Calculated properties

short-circuited Ru(0001)/ZrO₂(111)/Ru(0001) capacitor with a polar Pca2_1 film, 6 cation planes thick, hcp Ru strained to fit the film, abrupt single-domain model, polarization counted from cubic fluorite, with 1/2 O added and 1/2 H added for each outermost cation at its top interface, polarized toward the top interface | r²SCAN+rVV10 (remark: not checked against measurements; includes any change in the interface's reconstruction) | uncorrected OH incorporation energy at the interface, relative to the stoichiometric interface and to O₂ and H₂ at 0 K: -3.48 eV per OH added